Mg at the Σ3 (112)[1-10] symmetric tilt grain boundary in fcc Al, 1.28 solute atoms per nm² by RPBE (remark: the same calculation in r2SCAN missed its lab check) => segregation energy from its most stable site in bulk Al (negative if bound) (most stable site) -0.21 eV